Simulation summary

compound & system & functional & remark & result \\
\hline
Hf2Si2O5N2 glass & reaction Si-O + HCl → Si-Cl + H-O of one molecule with one Si-O bond, at one 1.6 Å bond picked for a low transition state and for a low product, with the attacked Si bonded to 3 O and 1 N, and the leaving O to 1 Si and 1 Hf at an angle of 137° to the bond & transition-state theory on r2SCAN+rVV10 & not checked against measurements; a learned potential made the glass; may be several orders of magnitude too high; the search is unsure in glasses with a metal; includes the molecule's move from another atom, where it may react more easily; the attacked bond doesn't fully break; a higher saddle may lie on the way; no tunnelling or back reaction & log10 of the rate constant in s⁻¹ (once the molecule is beside the bond, 25 °C) 6.4 \\
O diffusing outward at the Si/Ti-terminated (131) surface of TiSi2 in the C54 structure & lattice labelled with a < b < c, θ = 1.4 O atoms nm⁻², segregation from the preferred site no more than 2.15 Å deep to the preferred surface site & r2SCAN+rVV10 + harmonic transition-state theory on rescaled rev-vdW-DF2 geometries and vibrations & not checked against measurements; run without spin, though it may be magnetic & log10 of the rate constant in s⁻¹ (200 °C) 11.5; log10 of the rate constant in s⁻¹ (300 °C) 11.8; log10 of the rate constant in s⁻¹ (400 °C) 11.9 \\
inward diffusion of N at the Si-terminated (011) facet of MnP-type RhSi & lattice setting b < a < c, most weakly held atom of the N overlayer at 5.1 × 10¹⁴ atoms/cm² (4 per cell), the remaining atoms left on the surface, initial state the most stable surface site, final state the most stable site at depth ≤ 2.15 Å & r2SCAN+rVV10 + harmonic transition-state theory on rescaled rev-vdW-DF2 geometries and vibrations & not checked against measurements; metastable, as a structure with another adatom moved lies lower; the saddle leads to a state with another adatom moved & log10 of the rate constant in s⁻¹ (200 °C) -5.4; log10 of the rate constant in s⁻¹ (300 °C) -2.2; log10 of the rate constant in s⁻¹ (400 °C) 0.1 \\
hydrogenated amorphous silicon carbonitride (SiCN:H) with 21% H (modelled as Si46N32C26H28) & reaction Si-H + HBr → Si-Br + H2 of one molecule with one Si-H bond, at one 1.49 Å bond picked for a low transition state, with the attacked Si bonded to 1 H and 3 C, and the leaving H to 1 Si & transition-state theory on r2SCAN+rVV10 & not checked against measurements; the glass is a bond-switching model; this glass's gap and easiest reactions may be those of defects; no tunnelling or back reaction & log10 of the rate constant in s⁻¹ (once the molecule is beside the bond, 400 °C) 7.6; log10 of the rate per bond in s⁻¹ (in equilibrium with the gas at 1 bar, 400 °C) 1.3; log10 of the rate constant in s⁻¹ (once the molecule is beside the bond, 900 °C) 10.0; log10 of the rate per bond in s⁻¹ (in equilibrium with the gas at 1 bar, 900 °C) 3.4 \\
migration of the O atom from a deeper site toward the Si-terminated (10-12) surface of TaSi2 & oxygen overlayer of 9.8 atoms/nm² (10 per cell), most loosely bound atom migrating from its most stable interstitial site in the top 2.15 Å to its most stable adsorption site, others left adsorbed & rev-vdW-DF2 + harmonic transition-state theory & not checked against measurements; a whole plane shifted sideways, so it may depend on the slab's size & log10 of the rate constant in s⁻¹ (200 °C) -13.2; log10 of the rate constant in s⁻¹ (300 °C) -8.6; log10 of the rate constant in s⁻¹ (400 °C) -5.4 \\
H ingress at the Si-terminated (110) face of Mo3Si & weakest-bound H adatom, 10.3/nm² coverage (7 per cell), rest still adsorbed on the surface, transfer from the most stable surface site to the most stable site at most 2.15 Å deep, no tunneling correction & BEEF-vdW + harmonic transition-state theory on rescaled rev-vdW-DF2 geometries and vibrations & not checked against measurements; a lower route may have been missed & log10 of the rate constant in s⁻¹ (200 °C) 1.7; log10 of the rate constant in s⁻¹ (300 °C) 3.7; log10 of the rate constant in s⁻¹ (400 °C) 5.1 \\
F penetration into TiSi(210) (Si/Ti termination) & axes b < c < a, 1.0 F atoms/nm², from its most stable site on the surface to that up to 2.15 Å deep & r2SCAN+rVV10 + harmonic transition-state theory on rescaled rev-vdW-DF2 geometries and vibrations & not checked against measurements & log10 of the rate constant in s⁻¹ (200 °C) -22.7; log10 of the rate constant in s⁻¹ (300 °C) -16.7; log10 of the rate constant in s⁻¹ (400 °C) -12.4 \\
outward diffusion of B at the stepped Ir(211) surface & 1.4 B atoms/nm², from its most stable site up to 2.15 Å deep to that on the surface & BEEF-vdW + harmonic transition-state theory on rescaled rev-vdW-DF2 geometries and vibrations & not checked against measurements; the saddle leads to a state with a displaced host atom & log10 of the rate constant in s⁻¹ (200 °C) 6.5; log10 of the rate constant in s⁻¹ (300 °C) 7.6; log10 of the rate constant in s⁻¹ (400 °C) 8.4 \\